system of one Ne atom and an unsupported 1H-MoTe2 monolayer with one vacant Te site in its upper face, upper-face physisorption minimum
functional: r²SCAN+rVV10
calculated gap between the filled and empty levels at Γ (in a periodic sheet of 62 atoms): 0.97 eV